Calculated properties

AM05 predicts that MoNi3Cu2Pd2 (Pmm2, No. 25) (periodic 1/1 multilayer) (remark: doubtful: it includes the strain energy of another functional's geometry) has a formation enthalpy of 0.08 eV per atom. B3PW91 gives rhombohedral BiAlO3 a calculated bandgap of 4.62 eV. TM predicts that CePtSi (I4_1md, No. 109) has a calculated bandgap of 0.00 eV. As measured, it has a band gap of 0 eV (a metal, no gap). HISS gives LaAmI6 (P-3, No. 147) (periodic 2/2 multilayer) a net magnetic moment μ of 0.75 μ_B/atom.